* wurtzite ZnSe in P63mc: r2SCAN+rVV10 flatness of the equilibrium crystal shape 1, Wulff-averaged surface energy 0.60 J m⁻² [expt.: ZnSe (F-43m): surface energy = 0.6 J/m² ((110) face, fracture energy, fracture experiments)]
* W7Mo5 in Cmmm, (111) surface: r2SCAN meta-GGA surface energy σ 3.70 J m⁻²
* LiCu2Si in Fm-3m: r2SCAN meta-GGA calculated band gap Eg 0.00 eV
* spinel Lu2CdSe4: HSE06 hybrid DFT calculated lowest direct bandgap 1.51 eV, calculated electronic band gap Eg with SOC included 1.34 eV
* HgCd2S3 in Cc, point defect C(S): r2SCAN+rVV10, against HSE06's band edges donor level below the CBM 0.70 eV, acceptor ionization energy 0.82 eV, deepest defect transition level, from the nearer of the VBM and CBM 0.70 eV, defect-related photoluminescence (PL) peak energy 0.00 eV, classical capture barrier 0.07 eV
* BaHfN2 in P4/nmm, (001) surface: r2SCAN+rVV10 ionisation energy 2.16 eV
* YScSe2 in R3m: r2SCAN+rVV10 formation energy -1.94 eV atom⁻¹
* Mo2RhB2 in Pnnm: r2SCAN meta-GGA mass density 9.49 g/cm³, signed distance to the hull of all other phases (positive above) 27 meV/atom, cohesive energy 6.25 eV atom⁻¹, D(EF) 0.47 per eV per atom
* rhodochrosite (MnCO3) in R-3c: r2SCAN+U formation energy -1.85 eV atom⁻¹ [expt.: formation enthalpy = -894.1 kJ/mol (298 K)]
* α-FeF3, (01-12) slab: r2SCAN+U surface energy σ 0.72 J m⁻²
* SrLaPt2P2 in P-6m2: r2SCAN meta-GGA formation energy -1.41 eV atom⁻¹
* Pb6GeO8 in P63mc: DD-RSH-CAM with spin-orbit coupling calculated bandgap difference (lowest direct − fundamental, DD-RSH-CAM) 0.00 eV
* Cr3GaC2 in P63/mmc, no spin: r2SCAN meta-GGA formation energy 0.08 eV atom⁻¹
* Y2InSe in Cmcm: r2SCAN+rVV10 formation energy -1.35 eV atom⁻¹
* Bi12In3WO28 in P1: HSE06 hybrid DFT calculated band gap Eg 1.00 eV
* Ti35Ta in P-6m2: r2SCAN meta-GGA mass density 4.94 g/cm³, signed distance to the hull of all other phases (positive above) 32 meV/atom, cohesive energy 4.75 eV atom⁻¹, D(EF) 0.87 per eV per atom
* TbAgAl2 in Cmcm: r2SCAN meta-GGA mean atomic volume 19.7 A^3/atom
* HoNiSi2 in Cmcm, (131) slab: r2SCAN meta-GGA ΔE_ads of undissociated NH3 at the r²SCAN level -1.08 eV
* CaMn2F6 in P42/mnm, (110) surface: r2SCAN+rVV10 depth of the conduction band minimum below the vacuum level in semilocal DFT 2.72 eV, ionization potential (semilocal DFT) 5.98 eV
* Zr2TcCo in Fm-3m: r2SCAN meta-GGA mean atomic volume 17.1 A^3/atom
* Zn15SnGe16O48 in R3: r2SCANh formation energy -1.74 eV atom⁻¹
* MgCd2O3 in Cmc21, (100) surface: the study of adsorption in HSE06+D4 (starting from r2SCAN's structures) (remark: at this coverage) H* adsorption energy ΔE_ads (hybrid DFT, HSE06+D4) -0.373 eV
* Mg3TaPt12 in P4/mmm: r2SCAN meta-GGA mass density 17.68 g/cm³, signed distance to the hull of all other phases (positive above) 4 meV/atom, cohesive energy 5.75 eV atom⁻¹, D(EF) 0.71 per eV per atom
* Hf3Pd4As4 in Immm, (121) slab: r2SCAN meta-GGA surface energy σ 0.69 J m⁻²